compound, space group, system, experiment, functional, remark, ionization potential [eV]
Ga2AlAs3, P3m1, "(11-20) face, slab thickness = 10.1 Å", -, PBEsol, -, 5.1
MgZnO2, P4/mmm, "(110) surface, 4.2 Å film", -, HSE03, -, 5.4
ScGaAlN3, Imm2, "(010) face, slab thickness = 4.3 Å", -, RPBE, -, 4.2
C2Si, P3m1, "(11-20) surface, 8.8 Å film", -, WC, -, 4.9
SnTe2, Pa-3, "(001) surface, 7.5 Å film", -, r2SCAN, -, 4.4
Ga2Al2N3P, P3m1, "(11-20) face, slab thickness = 8.3 Å", -, LDA, -, 4.9
InGaAlAs3, Imm2, "(010) surface, 8.2 Å film", -, WC, -, 5.0
ordered Ga0.2Al0.8As, Imm2, "(100) face, slab thickness = 6.1 Å", -, HSE06@PBE, -, 5.7
wurtzite BP, P63mc, "(10-10) surface, 5.5 Å film", -, TPSS, -, 5.4
ordered InAs0.5Sb0.5, Pmn2_1, "(100) face, slab thickness = 4.5 Å", -, PBE+D4, -, 4.9
Al5P3As2, -, "(100) film, about 8 Å thick ({110} on the underlying cubic axes), with N for the outermost As", -, PBE, -, 5.2
MgZn2S3, P3m1, "(11-20) surface, 7.7 Å film", -, PW91, -, 6.2
wurtzite InAs, P63mc, "(11-20) surface, 6.6 Å film", InAs (F-43m): ionisation energy = 5.3 eV (photoemission threshold), PBE, -, 5.2
ordered GaSe0.5S0.5, P3m1, "ultrathin sheet, number of layers: 3", -, PBE+D3(BJ), doubtful, 5.6
SiAs, -, ultrathin sheet, -, PBE+D3(BJ), -, 5.4
matlockite-type SrFBr, P4/nmm, "(100) face, slab thickness = 6.3 Å", -, PBEsol, -, 5.5